Calculated properties

Within TASK, O interstitial near the amorphous Al₂O₃/amorphous In₃GaZn₂O₈ interface (2.4 Å deep in amorphous In₃GaZn₂O₈ measured from interface 1, +2 state with 2 Ga and 1 O neighbours, -2 state with 2 Ga and 1 Zn neighbours) (remark: one site in one model; the defect moves or rebonds away from this site; its depth differs with its charge; the same calculation in HSE06 missed its lab check) is found to have an effective electron correlation energy, U_eff, of the defect in charge state 0 of 0.39 eV.

Within r2SCAN, a complex of Hf incorporated on the Al sublattice and B incorporated on the Al sublattice in wurtzite AlN (charge +1, C1 symmetry, local vibrational mode: the highest of 2, mainly a stretch of N-B, in a phonon gap) is found to have a proportion of the vibrational mode's kinetic energy localised on the boron of the defect of 0.17, a fractional contribution to the kinetic energy of the mode from one nitrogen atom located 1.67 Å from the defect boron of 0.15, a fractional contribution to the kinetic energy of the mode from one nitrogen atom located 1.64 Å from the defect boron of 0.15, a fractional contribution to the kinetic energy of the mode from one nitrogen atom located 1.68 Å from the defect boron of 0.04 and a fractional contribution to the kinetic energy of the mode from one nitrogen atom located 1.70 Å from the defect boron of 0.03.

Pb incorporated on the Al sublattice in sapphire (Al₂O₃) (charge 0, spin 1/2, about C3 symmetry, nucleus: O with 3 Al at 1.81 to 1.94 Å and 1 Pb at 2.10 Å, 2.1 Å from the atom with the most spin, mean of 3 alike) was studied in r²SCAN on HSE06 geometries, where its ¹⁷O C_Q equals 1.90 MHz and its spin density integrated over the atom's Voronoi cell equals 0.155 electrons.

B on Si's site next to interstitial Si in diamond cubic Si (Fd-3m) (net spin 0 μB at charge +1 and 1 μB at charge 0) was studied in HISS (remark: one charge is never the lowest (negative U); such values missed their lab check), where its vertical photoionization energy for electron emission from charge state 0 equals 1.05 eV and its vertical emission energy for radiative hole capture at charge state 0 equals 0.36 eV.

Cl on O's site next to Hf on Zr's site in monoclinic ZrO2 (P21/c) (charge 0, spin 1/2, on the O site with 3 Zr at a mean 2.09 Å, about C1 symmetry, nucleus: Zr with 7 O at 2.03 to 2.32 Å, 4.02 Å from the atom with the most spin) was studied in r²SCAN on HSE06 geometries, where its spin density integrated over the atom's Voronoi cell equals 0.030 electrons.

Within PBEsol, the band of the C-O stretch of CO bonded to W (the lower in wavenumber of 2 such; 2 modes per cell) at the reacting site before the step W(CO)5* → W(CO)4* + CO* (earlier: W(CO)6 dissociates at its bond to CO) on bare Ru(0001) (1.0 nm² cell) is found to have a mean bond length ⟨r⟩ of the stretching bonds of 1.153 Å.

Within rev-vdW-DF2, dissociation of adsorbed HCOOH into adsorbed HCO and OH on Mo(321) with 2.4 cyclopentadienyl (Cp) per nm² already adsorbed (in-plane cell area 1.67 nm²) (remark: this method missed its lab check on clean surfaces' barriers; the layer has a lower arrangement that the search missed) is found to have a forward barrier E_a,fwd, referenced to the adsorbed reactant of 0.14 eV.

A surface O atom (bonded to 3 Hf; 3.8 Å below the adsorbate-free surface's top heavy atom) beside reacted Al(NMe2)3 (turned into C6H19AlN3 (with H from the slab, on Hf and O)) on amorphous HfO₂ with 6.7 OH groups/nm² (surface coverage 0.84 nm⁻²) was studied in r²SCAN ΔSCF on r²SCAN+rVV10 geometries (remark: its lab check passed, but had no case like this; one small patch, and a learned potential made the glass; other products may be lower), where its O 1s core ionization energy (relative to the vacuum level of the surface with no adsorbate, calibrated using one experimental peak) equals 534.34 eV, its O 1s CLS relative to the substrate component equals -0.01 eV, its O 1s BE shift from the substrate line (initial-state part only) equals -0.07 eV and its core-hole screening contribution to the O 1s BE shift relative to the substrate signal equals 0.06 eV.